Compound  Case  Functional  Remark  Mean Born effective charge of Ti along a [e]  Mean Born effective charge of Ti along b [e]  Mean Born effective charge of Ti along c [e]  Mean Born effective charge of Zr along a [e]  Mean Born effective charge of Zr along b [e]  Mean Born effective charge of Zr along c [e]
perovskite (SrTiO3)_8 containing 4 Sr-site Ca and 4 Ti-site Zr  space group P1, single quasi-random configuration, relaxed stress-free cell, referred to pseudocubic axes a ≤ b ≤ c  PBEsol on r2SCAN+rVV10 geometries  not checked against measurements  6.40  6.01  5.96  6.15  6.16  6.13
perovskite SrTiO3/BaZrO3 (111) superlattice  2/2 cation-layer repeat, stress σ = 0, SG P1, axes apc ≤ bpc ≤ cpc  PBEsol on r2SCAN+rVV10 geometries  not checked against measurements  6.79  6.79  6.79  6.50  6.50  6.50